| formula | system | theory | remark | ΔE_seg from a substitutional site in bulk RhAl (negative = attractive) [eV] |
|---|---|---|---|---|
| substitutional Ti on the Rh site at the Σ3 (111)[11̄0] symmetric tilt grain boundary of CsCl-type RhAl | substituted for Rh where the boundary is most open, one solute atom per 0.61 nm² of grain boundary | DFT-r2SCAN | not checked against measurements | -1.19 |